Calculated properties

BLaPd4 (P6/mmm) was studied in r2SCAN, where its plasma frequency equals 3.74 eV, its rms Fermi velocity equals 5.49 ×10⁵ m/s, its resistivity times mean free path equals 20.9 ×10⁻¹⁶ Ω m², its lowest plasma frequency equals 2.33 eV, its highest plasma frequency equals 5.58 eV and its resistivity times mean free path along best axis equals 10.3 ×10⁻¹⁶ Ω m².
Within r2SCAN, CuHfInZr (P4mm) is found to have a plasma frequency of 3.55 eV, a rms Fermi velocity of 3.84 ×10⁵ m/s, a resistivity times mean free path of 16.8 ×10⁻¹⁶ Ω m², a lowest plasma frequency of 3.32 eV, a highest plasma frequency of 3.65 eV and a resistivity times mean free path along best axis of 14.3 ×10⁻¹⁶ Ω m².